Simulation summary

PtTeCl2 (space group P-1) by GAM (remark: doubtful) -> mean clamped-ion dielectric constant 9.001, mean long-wavelength refractive index 3.000